DFT results

formula, symmetry, theory, lattice constant a [Å]
cubic BaSrZrGeO₆, F-43m, r2SCAN meta-GGA, 8.017